Calculated properties

Calculations on an isolated [110] nanowire with a diameter of 0.62 nm, made of Al2Sc (#227) (9 atoms per repeat, as Al6Sc3, 300 K, current along the wire) with RPBE on rescaled r²SCAN geometries (remark: not checked against measurements; functionals differ widely on its moments) yield a ballistic conductance of 1.71 G₀, a ballistic conductance per cross-sectional area of 0.428 ×10¹⁵ S/m², a ratio to the bulk's ballistic conductance per area of 0.802, a ratio to the bulk's conductivity (at the same constant relaxation time) of 0.508 and a share of the ballistic conductance in the majority spin channel of 17 %.
Calculations on an isolated [110] nanowire with a diameter of 0.47 nm, made of AuAl2 (#225) (4 atoms per repeat, as Al3Au, 300 K, current along the wire) with PBEsol + non-self-consistent spin-orbit coupling on rescaled r²SCAN geometries (remark: not checked against measurements; partly reconstructed from the ideal cut) yield a ballistic conductance (Fermi level shifted by -0.2 eV) of 2.99 G₀, a ballistic conductance (Fermi level shifted by -0.1 eV) of 2.67 G₀, a ballistic conductance (Fermi level shifted by +0.1 eV) of 2.95 G₀ and a ballistic conductance (Fermi level shifted by +0.2 eV) of 2.30 G₀.
Calculations on an isolated [010] nanowire with a diameter of 0.87 nm, made of PdSi (#62) (14 atoms per repeat, as Pd7Si7, 300 K, current along the wire) with PBEsol on rescaled r²SCAN geometries (remark: not checked against measurements) yield a ballistic conductance (Fermi level shifted by -0.2 eV) of 4.10 G₀, a ballistic conductance (Fermi level shifted by -0.1 eV) of 2.64 G₀, a ballistic conductance (Fermi level shifted by +0.1 eV) of 5.12 G₀ and a ballistic conductance (Fermi level shifted by +0.2 eV) of 4.10 G₀.
With PBEsol + non-self-consistent spin-orbit coupling on rescaled r²SCAN geometries, we obtain for an isolated [100] nanowire with a diameter of 0.47 nm, made of Al3Zr (#139) (D023 structure, 4 atoms per repeat, as Al3Zr, 300 K, current along the wire) (remark: not checked against measurements; functionals differ widely on its moments) a ballistic conductance of 2.97 G₀, a ballistic conductance per cross-sectional area of 1.34 ×10¹⁵ S/m², a ratio to the bulk's ballistic conductance per area of 3.05 and a ratio to the bulk's conductivity (at the same constant relaxation time) of 2.08.
With PBEsol on rescaled r²SCAN geometries, we obtain for a free-standing 1.49 nm diameter [10-10] nanowire of WC (P-6m2) (84 atoms per repeat, as W42C42, 300 K, current along the wire) (remark: not checked against measurements; functionals differ widely on its moments; the k-mesh may miscount a channel) a ballistic conductance (Fermi level shifted by -0.2 eV) of 3.01 G₀, a ballistic conductance (Fermi level shifted by -0.1 eV) of 3.72 G₀, a ballistic conductance (Fermi level shifted by +0.1 eV) of 4.91 G₀ and a ballistic conductance (Fermi level shifted by +0.2 eV) of 5.08 G₀.
Calculations on an isolated [100] nanowire with a diameter of 1.5 nm, made of Os2Al3 (#139) (40 atoms per repeat, as Al24Os16, 300 K, current along the wire) with RPBE on rescaled r²SCAN geometries (remark: not checked against measurements; functionals differ widely on its moments; its moments gain little, and may vanish with more k-points) yield a ballistic conductance (Fermi level shifted by -0.2 eV) of 15.2 G₀, a ballistic conductance (Fermi level shifted by -0.1 eV) of 14.2 G₀, a ballistic conductance (Fermi level shifted by +0.1 eV) of 13.6 G₀ and a ballistic conductance (Fermi level shifted by +0.2 eV) of 13.7 G₀.
Calculations on a free-standing 0.49 nm diameter [2-1-10] nanowire of Pd2Al3 (P-3m1) (5 atoms per repeat, as Al3Pd2, 300 K, current along the wire) with r2SCAN (remark: not checked against measurements; partly reconstructed from the ideal cut) yield a ballistic conductance (Fermi level shifted by -0.2 eV) of 2.94 G₀, a ballistic conductance (Fermi level shifted by -0.1 eV) of 3.00 G₀, a ballistic conductance (Fermi level shifted by +0.1 eV) of 3.00 G₀ and a ballistic conductance (Fermi level shifted by +0.2 eV) of 2.92 G₀.
With PBEsol on rescaled r²SCAN geometries, we obtain for an isolated [10-10] nanowire with a diameter of 0.48 nm, made of Cu2Al3 (#164) (9 atoms per repeat, as Al5Cu4, 300 K, current along the wire) (remark: not checked against measurements; partly reconstructed from the ideal cut) a ballistic conductance (Fermi level shifted by -0.2 eV) of 3.05 G₀, a ballistic conductance (Fermi level shifted by -0.1 eV) of 2.07 G₀, a ballistic conductance (Fermi level shifted by +0.1 eV) of 2.09 G₀ and a ballistic conductance (Fermi level shifted by +0.2 eV) of 2.69 G₀.